Computed values

W2Mo2SeTe7 in Cm, -1% biaxial strain in the (100) plane; r2SCAN+rVV10; atomic volume 25 A^3/atom
Ga$_2$TeSe$_4$ in I4/m, +2% uniaxial strain along [001]; GLLB-SC; hole effective mass m$_h$* harmonically averaged over directions 1.471 m_0
Cr$_2$Te$_2$BrI in Pmm2, spins ferromagnetic; MS0 (remark: doubtful: it includes the strain energy of another functional's geometry); E$_f$ -0.6 eV atom⁻¹
HfReS$_2$Se$_2$ in P-3m1; rVV10; net magnetization 0.1 μB/atom